monoclinic ZrO₂ (P2₁/c, no. 14), complex of Al replacing Zr and a vacancy on the O sublattice (AlZr–VO), charge 0, spin 1/2, on the O site with 3 Zr at a mean 2.09 Å, about C1 symmetry, nucleus: O with 1 Al at 1.85 Å and 2 Zr at 2.05 to 2.17 Å, 4.1 Å from the atom with the most spin
functional: r2SCAN on HSE06 geometries
remark: in a test radical the isotropic part was over 25% off the all-electron value
¹⁷O hyperfine coupling (Axx + Ayy + Azz)/3: -8.71 MHz
axial component of the ¹⁷O hyperfine tensor, (A∥ − A_iso)/2: -1.33 MHz

In-Ga-Zn oxide (amorphous, 3:1:1 metal atomic ratio), In atom (bonded to 5 O; 3.74 Å from the defect) at interstitial H (charge +1; as a hydroxyl; nearest metals In at 2.5 Å, Ga at 2.6 Å, Zn at 2.6 Å, In at 2.6 Å and In at 2.7 Å)
functional: LAK on r2SCAN geometries
remark: such values missed their lab check, which had only other elements; a learned potential made the glass
¹¹⁵In C_Q: 328 MHz

polar Pca2₁ phase of Hf₀.₅Zr₀.₅O₂ with 6.25 cat.% Ca and compensating vacancies on 3.12% of O sites, (001) film at +2% biaxial strain, one quasi-random Hf15Zr15Ca2O62 cell, lowest unconstrained path found for polarization reversal in 32 formula units
functional: HSE06 on r2SCAN+rVV10 geometries
remark: not checked against measurements; its saddle is one of uniform reversal
ferroelectric switching energy barrier: 25.6 meV per formula unit

(101) face of α-cristobalite (SiO₂) bearing 4.9 single silanols (≡Si–OH) per square nanometre, reaction O-H* + GeF4 → O-GeF3* + HF (first ligand exchange), 1.63 nm² cell
functional: rev-vdW-DF2//r2SCAN+rVV10
remark: not checked against measurements
adsorption energy E_ads of the reactant (negative = exothermic): -0.47 eV
overall reaction energy ΔE (isolated reactants → isolated products): -0.09 eV

Ru2Al3 (I4/mmm), Co migration by the vacancy mechanism, on Ru's site, paired with a vacancy of Ru
functional: r2SCAN
net atomic charge of Co from Bader analysis, lowest-energy state: -2.15 e
Co magnetic moment in the lowest-energy configuration: 0 Bohr magnetons
ΔV_rel (ground state): -5.0 Å^3
closest Co-Al contact in the lowest-energy structure: 2.45 Å
closest Co-Ru contact in the lowest-energy structure: 2.96 Å

bare β-Ga2O3(010), etch step CH2F2(g) → CH2F (on 1 O) + F (on 2 Ga), with the surface's O-Ga formed (CH2F2 breaking its C-F bond), 1.37 nm² cell
functional: HSE06-D3(BJ)//r2SCAN+rVV10
remark: the surface is metastable, as it has a lower form
calculated band gap of the thin slab before the reaction step, including surface states: 3.06 eV
slab HOMO energy vs. vacuum before the reaction step: -7.21 eV
slab LUMO energy vs. vacuum before the reaction step: -4.16 eV
calculated thin-slab bandgap (transition state, surface states included): 3.10 eV
calculated HOMO–LUMO gap of the thin slab with the reaction products adsorbed, including surface states: 3.06 eV

metal-ferroelectric-metal stack of (001)-oriented P4mm PbZr₀.₅Ti₀.₅O₃ and Pd(001) electrodes at zero bias, 17 cation planes thick, ending in PbO, ordered alloy, fcc Pd strained to fit the film, single domain, at the interface that the polarization points away from
functional: r2SCAN+rVV10
remark: not checked against measurements; an interface reacted
surface density of contacts between the film's O and the electrode's Pd: 12.6 per nm²
shortest O(film)–Pd(electrode) distance: 2.24 Å
average contact length d_avg from oxygen in the film to palladium in the electrode: 2.24 Å
surface density of contacts between the film's Pb and the electrode's Pd: 25.2 per nm²
shortest Pb(film)–Pd(electrode) distance: 3.06 Å
average contact length d_avg from lead in the film to palladium in the electrode: 3.06 Å

Si(NHSiH₃)(NH₂)₂-NH₂ + H₃PO₄ reaction in water (Si–N bond breaking, silicon nitride cluster model), 3 further explicit waters, etchant at 1 mol/L, associative path
functional: ωB97M-V/SMD//B3LYP-D4
remark: this method missed its lab check
ΔG(INT4) vs. separated reactants (adduct, 25 °C): -50.8 kJ mol⁻¹
relative Gibbs energy of intermediate 5 (adduct, 25 °C, separated reactants = 0): -103.7 kJ mol⁻¹

bare Rh(111), ordered monolayer of the amine C4H11N (R-NH2 → RNH2*, R = butyl), 4.02 molecules per nm², 1 per cell
functional: optB88-vdW on rev-vdW-DF2 geometries
remark: not checked against measurements; noisy by about 0.05 eV
WF of the uncoated surface: 5.45 eV

W/o-ZrO₂/W stack in short circuit ((001)-oriented Pca2_1 film, (110)-oriented metal), 8 cation planes thick, bcc W strained to fit the film, abrupt single-domain model, polarization counted from cubic fluorite, with 1/2 O removed and 1/2 F added for each outermost cation at its top interface, at the top electrode
functional: LDA on r2SCAN+rVV10 geometries
remark: the same calculation in r2SCAN+rVV10 missed its lab check; includes any change in the interface's bonding
change in electron Schottky barrier height on polarization reversal (P away from minus toward the electrode): -0.12 eV

Si₂H₆* → SiH₃SiH₂* + H* on Co/Si-terminated CoSi(100) with 3.4 preadsorbed CH₂CHCH₂ per nm², 1.17 nm² cell
functional: harmonic transition-state theory on optB88-vdW//rev-vdW-DF2
remark: the same calculation in rev-vdW-DF2 missed its lab check on clean surfaces' barriers; the layer rearranges into a higher form than its reference, and a lower one may exist
log10 of the site-normalized backward rate constant in s⁻¹ at unit coverages, 300 °C: 12.8
log10(sr) at 300 °C, with sr the reactive sticking coefficient without blocking by the layer: 0.0

clean (110)-oriented AlAs surface, reaction Si2H6(g) → SiH3* + SiH3* (dissociative adsorption; SiH3 goes to the Al atom and SiH3 to the As atom) at two bonded surface atoms (bare Al and bare As), 1.36 nm² cell
functional: r2SCAN+rVV10
remark: charges from the smooth valence density
AIM charge of the reacting As atom in the transition structure: -1.80 e
AIM charge of the reacting Al atom in the transition structure: 2.02 e

BH₂ on Mo(110) at an initial Cp coverage of 2.3 nm⁻², 1.75 nm² cell
functional: r2SCAN+rVV10//rev-vdW-DF2
remark: the same calculation in rev-vdW-DF2 missed its lab check on clean surfaces
formation energy w.r.t. BH₃(g) + H₂(g): -2.77 eV

an N vacancy near the interface of Si3N4 on GaN(1-100), 4.1 Å into the amorphous Si3N4 from interface 2, at a site bonded to 3 Si
functional: HSE06
remark: one site in one model; one charge is only metastable; this method missed its lab check
(+1/-1) charge transition level above the a-Si₃N₄ VBM: 2.87 eV
depth of the (+1/-1) defect level below the conduction band edge of amorphous Si₃N₄: 1.57 eV
thermodynamic charge transition level ε(0/-1) referenced to the GaN valence band maximum: 3.75 eV
distance below the GaN CBM of the Fermi level at which charge states 0 and -1 have equal formation energy: -0.54 eV
(0/-1) charge transition level above the a-Si₃N₄ VBM: 2.81 eV
depth of the (0/-1) defect level below the conduction band edge of amorphous Si₃N₄: 1.64 eV

amorphous Al₂O₃ bearing 7.2 OH groups per square nanometer, C atom (bonded to 3 H and C; 2.3 Å above the adsorbate-free surface's top heavy atom) of intact adsorbed Hf(NEtMe)4, coverage 0.45 per nm²
functional: r2SCAN ΔSCF on r2SCAN+rVV10 geometries
remark: its lab check passed, but had no case like this; one small patch, and a learned potential made the glass; the surface is metastable, as it has a lower form; at best metastable, as a reacted form is lower
C 1s core-level binding energy (CLBE, from the surface's pre-adsorption vacuum level, aligned to one measured peak): 289.63 eV

elementary step H₂O₂* ⟶ OOH* + H* on an Ir(111) surface precovered with hexafluoroacetylacetonate at 1.9 nm⁻², 1.61 nm² cell, hfac: hexafluoroacetylacetonate
functional: harmonic transition-state theory on r2SCAN+rVV10//rev-vdW-DF2
remark: the same calculation in rev-vdW-DF2 missed its lab check on clean surfaces' barriers; an adsorbed state may be short-lived; the barrier may be far too high, as the path may not begin at the reactant's lowest pose; only an estimate, as no saddle converged; may be too fast, as any rise to the separated fragments isn't counted; a reactant or product has no intact minimum; further bonds break past the saddle
base-10 logarithm of the forward reaction rate constant in s⁻¹ at 200 °C: 6.5
base-10 logarithm of the forward reaction rate constant in s⁻¹ at 300 °C: 7.6
base-10 logarithm of the forward reaction rate constant in s⁻¹ at 400 °C: 8.4